DFT results

* TaAlSr2O6 (C2/m, no. 12): DFT-PBEsol (remark: doubtful: the cell may not be fully relaxed) average nearest-neighbor distance 2.074 Å
* Ca2AuB (R3m): LDA (VWN) near-Fermi-level density of states (DOS, window half-width ≈ 0.2 eV) 0.718 states/eV per atom, average Fermi velocity 3.597 10⁵ m/s
* Li3BaSr2P3 (R32): DD-RSH-CAM calculated energy band gap 1.69 eV
* InCaICl2 (Cmc21, no. 36): DFT-r2SCAN orientationally averaged electronic relative permittivity ε_r,∞ 3.882, directionally averaged long-wavelength refractive index 1.970
* CdSiF6 (R-3): r²SCAN+D3(BJ)-ATM lowest zone-center optical phonon frequency (negative if imaginary) 129.6 1/cm, orientationally averaged electronic relative permittivity ε_r,∞ 2.135, directionally averaged long-wavelength refractive index 1.461, birefringence (n_e − n_o) 0.009
* ZnRh3Ca2 (R-3m, no. 166): DFT-r2SCAN a 5.434 Å, lattice parameter c 12.41 Å, density ρ 7.133 g/cm³, average nearest-neighbor distance 2.738 Å, mean separation ⟨d⟩ between calcium and its 16 closest neighbors 3.149 Å
* Sc3SeP2 (Immm, no. 71): DFT-PBEsol V/N 18.6 Å³/atom
* AuRbKBr3F (Pm, no. 6): DFT-r2SCAN formation energy per atom -1.53 eV per atom
* Al2Ga3NSb4 (R3m, no. 160): PET-OMAD-S (machine-learned potential) (remark: without LO-TO splitting) top zone-centre optical mode 576 1/cm
* ScZr2MgN (P4/mmm), +2.4% biaxial strain in the (001) plane: DFT (LDA) near-Fermi-level density of states (DOS, window half-width ≈ 0.2 eV) 0.506 states/eV per atom, energy relative to the unstrained structure 17.73 meV/atom, average in-plane normal stress (+ tensile, − compressive) 6.558 GPa
* hexagonal diamond Si (P63/mmc), +1.5% biaxial strain in the (0001) plane, other dimensions held: rMS-RPBEl energy relative to the unstrained structure 6.814 meV/atom, average in-plane normal stress (+ tensile, − compressive) 3.473 GPa
* Na3ScO3 (Pm-3m): DFT (LDA) V/N 12.1 Å³/atom
* NbTa2HfC4 (P4/mmm, no. 123): HSEsol near-Fermi-level density of states (DOS, window half-width ≈ 0.2 eV) 0.268 states/eV per atom
* Au2IrMg3 (P4/mmm, no. 123): vdW-DF-cx bulk modulus B_0 113 GPa
* TiHf2GeO8 (C222, no. 21), on the lattice of Hf2SnGeO8: GW (G₀W₀@PBEsol) calculated minimum direct energy gap 4.834 eV
* TiAg2BaF8 (P2/m, no. 10), -0.75% biaxial strain in the (100) plane: DFT-r2SCAN static ε_r 10.0
* BeHgZn3S3Te2 (Cm): DFT-HSE06 V/N 23.0 Å³/atom
* Ru2NbZr (Fm-3m, no. 225): TM formation energy per atom -0.41 eV per atom
* Ba2TeCl2 (P-3m1, no. 164): PET-OMat-S (machine-learned potential) elastic modulus C44 16.63 GPa, VRH Poisson's ratio 0.305, speed of sound (longitudinal, polycrystalline) 3.309 km/s, transverse elastic wave velocity in the polycrystal 1.753 km/s, Debye temperature derived from elastic moduli 173.2 K
* WCu2 (P6/mmm): EAM (force field) (remark: without LO-TO splitting) top zone-centre optical mode 247 1/cm
* D022 MoNi3 (I4/mmm): DFT-HSE06 (remark: without LO-TO splitting) top zone-centre optical mode 273 1/cm
* TiHfSe2Te2 (P-3m1, no. 164): rVV10 V/N 26.5 Å³/atom
* Cu3Au-type Ni3Mn, -1% uniaxial strain along [110]: PBEsol+DMFT calculated energy band gap 0.00 eV [lab value: unstrained Ni3Mn (ordered fcc, Pm-3m): band gap = 0 eV (metallic, no gap)]
* Al3InAsP3 (R3m, no. 160): HSE12 calculated minimum direct energy gap 2.949 eV